Simulation summary

LAK on r²SCAN geometries gives an O atom (neighbours Zn at 2.04 Å (which has 4 O), In at 2.17 Å (5 O), In at 2.22 Å (5 O), In at 2.30 Å (4 O); 2.48 Å from the defect) at an O vacancy (charge +1; the missing O was bonded to 3 In; nearest metals In at 2.1 Å, In at 2.3 Å, In at 2.4 Å, Ga at 3.6 Å and Zn at 3.7 Å) in underdense amorphous InGaZnO4 of density 5.53 g/cm³ (remark: a learned potential made the glass; this form is never the stable one in HSE06) a s-channel spin population in the atom's projector augmented-wave sphere of 0.011 electrons and a l = 1 projected spin population in the atom's PAW augmentation sphere of 0.068 electrons.